Simulation summary

At the revTPSS level, monoclinic BaCaPdO$_3$ (C2/c) (remark: doubtful: it includes the strain energy of another functional's geometry) shows an energy of mixing from Ba2PdO3 and Ca2PdO3 in the Immm structure of 72.47 meV/atom.